Calculated properties

Formula  Space group  Method  Average volume per atom [Å3/atom]
Be₃CdSeTe₃  R3m  r²SCAN  24.1